Compound	System	Functional	Remark	Result
bare C54-phase TiSi2(001)	surface Si atom (bonded to 2 Si and 4 Ti, and to P of the adsorbate; 0.1 Å below the adsorbate-free surface's top heavy atom; one of 2 alike) beside reacted PCl3 (split into P (on Si and Ti) and 3 × Cl (on Ti)), 0.64 nm⁻² coverage	r2SCAN+rVV10	the thin slab distorts; the surface is metastable, as it has a lower form; other products may be lower	shortest bond length Si-Si 2.46 Å; longest bond length Si-Si 2.49 Å; shortest bond length Si-Ti 2.55 Å; longest bond length Si-Ti 2.93 Å; bond length Si-P (to the adsorbate) 2.22 Å
Cl-covered Si(100)-p(2×1) with all dimers doubly occupied (one Cl per dimer Si)	surface Si atom (bonded to 3 Si, and to Si of the adsorbate; 1.9 Å below the adsorbate-free surface's top heavy atom) beside reacted SiH2 (turned into ClH2Si (with Cl from the slab, on Si)), 0.85 nm⁻² coverage	r2SCAN+rVV10	other products may be lower	shortest bond length Si-Si 2.37 Å; longest bond length Si-Si 2.43 Å; bond length Si-Si (to the adsorbate) 2.37 Å